Computed values

r2SCAN gives YScO2 (R-3m) (face: (0 0 1)) a surface energy γ of the (001) face with its energetically favored termination of 1.14 J/m^2 and a Φ_(001) (most stable termination) of 2.83 eV. r2SCAN gives Li2SrCoO4 (I-42m) a shear modulus of 43 GPa and a Young's modulus of 112 GPa. r2SCAN gives AuInO$_2$ (P6$_3$/mmc, hexagonal) (remark: with spin-orbit coupling) a signed distance to the hull of all other phases (positive above) of 41 meV per atom. DD-RSH-CAM with spin-orbit coupling predicts that NaAg4F5 (I4/m) has a calculated difference between the lowest direct and fundamental band gaps (E$_{dir}$ − E$_g$) in DD-RSH-CAM of 0.04 eV. r2SCAN gives Ni$_5$Ir$_4$ (I4/mmm, tetragonal) a magnetic moment of 0.56 μ_B/atom. r2SCAN gives SmY$_{15}$O$_{24}$ (C2, monoclinic) a cell volume per atom of 15.0 A^3/atom. r2SCAN+rVV10 gives Ga$_2$SiTe (I$\bar{4}$2d, tetragonal) an elongation of the Wulff shape of 1.07, a flatness of the minimum-surface-energy crystal shape of 1, a relative area of the most exposed facet family in the Wulff construction of 35 %, a surface energy weighted by Wulff facet area fractions of 0.85 J/m^2, a formation energy ΔE$_f$ for a 5 nm crystallite of -0.011 eV/atom and a sphericity of the Wulff shape of 0.97. r2SCAN predicts that K$_2$PdS$_2$ (Immm, orthorhombic) has a cell volume per atom of 24.2 A^3/atom.